Calculated properties

compound & space group & system & method & remark & result & observed \\
\hline
Al4BSb2As3 & Imm2, orthorhombic & - & SevenNet-0 (machine-learned potential) & - & formation energy -0.2 eV/atom & - \\
Hf5ZrN6 & P-62m & - & DFT-PBE & - & lattice constant a 5.482 Å; lattice constant c 5.459 Å; density 12.48 g/cm³; mean distance to the nearest neighbour 2.272 Å; shortest distance between two atoms 2.267 Å & - \\
tin(II) sulfate & Pnma, orthorhombic & 2D form, 1 monolayer & HSE06@PBE & - & calculated band gap 5.6 eV & - \\
ordered Cs0.5K0.5F & P4/mmm, tetragonal & - & PET-MAD-S 1.6+D3(BJ) (machine-learned potential) & - & formation energy -2.9 eV/atom & - \\
NiCuAl2 & P4/mmm & (110) surface, 6.2 Å film & DFT-PBE & - & mean distance to the nearest neighbour 2.498 Å; distance between the film's outermost nuclei 4.308 Å; shortest distance between two atoms 2.422 Å & - \\
ordered InSe0.5S0.5 & R3m, rhombohedral & 2D form, 4-layer slab & PBE+D3(BJ) & - & mean distance to the nearest neighbour 2.598 Å; height between the outermost atoms 29.78 Å; mean spacing of the layers 8.168 Å & - \\
ordered InSe0.875S0.125 & Pm, monoclinic & - & BLYP+D3 & doubtful: it includes the strain energy of another functional's geometry & formation energy -0.7 eV/atom & - \\
ReSTe & P63mc, hexagonal & - & PBE+D3(BJ) & - & formation energy -0.1 eV/atom & - \\
ordered Ge0.5Si2.5N4 & Pm, monoclinic & indium atom occupying a silicon lattice site (InSi) (site 4 of 5), 1 out of 10 & DFT-PBEsol & - & substitution energy 6.3 eV & - \\
NbSSe & P-3m1, trigonal & chlorine atom occupying a selenium lattice site (ClSe), 1 out of 8 & PBE+D3(BJ) & - & substitution energy -1.1 eV & - \\
NiCoHfSi2 & C2/m, monoclinic & gallium atom occupying a silicon lattice site (GaSi) (next to 3 Co, 1 Ni and 1 Si), 1 out of 12 & optB86b-vdW & - & density of states within about 0.4 eV of the Fermi level 0.633 states/eV per atom & - \\
ferroelectric LiTaO3 & R3c & - & DFT-PBEsol & - & elastic constant C44 92.41 GPa; Poisson's ratio (Hill average) 0.219; longitudinal speed of sound in a polycrystal 5.750 km/s; transverse speed of sound in a polycrystal 3.449 km/s; elastic Debye temperature 518.8 K & C44 94 GPa (single crystal, 298 K, constant field), Poisson's ratio 0.207 (trigonal, 298 K, Hill average of measured adiabatic single-crystal elastic constants), longitudinal speed of sound 6.19 km/s, transverse speed of sound 3.6 km/s, Debye temperature 452 K (single crystal, diffraction) \\
aluminum orthotantalate(001) & C2/m, monoclinic & t_film = 12.4 Å & DFT-PBE & - & electron affinity 3.0 eV & - \\
CdPb3Te4 & R-3m, rhombohedral & - & MACE-MPA-0 (machine-learned potential) & - & elastic constant C44 18.90 GPa & - \\
cadmium dichloride & R-3m, rhombohedral & 2D form, 5-layer slab & PBE0@PBE & - & ionization energy 9.3 eV & - \\
ordered Cs0.5Rb0.5InTe2 & C2, monoclinic & phosphorus atom occupying a tellurium lattice site (PTe) (site 2 of 2), 1 out of 16 & r²SCAN+D3(BJ)-ATM & - & net spin moment of the cell 1 μB; largest spin moment on one atom 0.417 μB & - \\
Ga2InP2As(100) & Imm2, orthorhombic & t_film = 4.0 Å & DFT-PBE & - & ionization energy 5.4 eV & - \\
TiPtSe4 & P-3m1 & - & optB88-vdW & - & formation energy -0.8 eV/atom & - \\
WHfO4(010) & Cmmm, orthorhombic & t_film = 10.5 Å & DFT-PBE & - & mean distance to the nearest neighbour 1.999 Å; distance between the film's outermost nuclei 9.503 Å; shortest distance between two atoms 1.903 Å & - \\
MoTiS4 & P-6m2, hexagonal & scandium atom occupying a molybdenum lattice site (ScMo), 1 out of 4 & DFT (LDA) & - & density of states within about 0.4 eV of the Fermi level 0.509 states/eV per atom & - \\
NaCl-type strontium monosulfide(110) & - & t_film = 12.7 Å & DFT-PBEsol & - & electron affinity 2.1 eV & - \\
B4N3P & Cm, monoclinic & oxygen atom occupying a nitrogen lattice site (ON) (site 2 of 3), 1 out of 15 & DFT-PBE & doubtful: it includes the strain energy of another functional's geometry & substitution energy 0.5 eV & - \\
barium metatitanate & Pm, monoclinic & neutral oxygen-site vacancy (VO) (next to 2 Ti), 30-atom supercell, referenced to the pure elements & DFT-PBE & doubtful: it includes the strain energy of another functional's geometry & formation energy 5.4 eV & - \\
VTa2C3(010) & Immm, orthorhombic & t_film = 4.4 Å & DFT-PBE & - & work function 3.6 eV & - \\